At the r2SCAN+rVV10 level, the reaction Si-N + HF → Si-F + H-N of one molecule with one Si-N bond in SiN:H (amorphous, H content 20 at.%, model Si₄₄N₆₂H₂₆) (at one 1.86 Å bond picked for a low product, with the attacked Si bonded to 4 N, and the leaving N to 3 Si at angles of 120° and 128° to the bond, in the product) (remark: the glass is a bond-switching model) shows an attacked-Si Bader charge of 3.15 e, a leaving N Bader charge of -1.98 e, a QTAIM charge of the molecule's F atom of -0.88 e and a net Bader charge on the transferring H of 0.42 e.